DFT results

TaSiC$_2$ (R3m), (11-20) face, 9.6 Å thick film by PBEsol -> density of states within about 0.2 eV of the Fermi energy 0.249 states/eV per atom